Calculated properties

| Crystal | Symmetry | Theory | Total magnetic moment per atom [Bohr magnetons per atom] |
|---|---|---|---|
| N2S3Cl | Pbca | r2SCAN+rVV10 | 0.00 |
| HfO7N2 | #4 | r2SCAN+rVV10 | 0.00 |